- Mn2GeSe5 (space group P-3): r2SCAN+rVV10 total density of states (TDOS) at EF 0.32 per eV per atom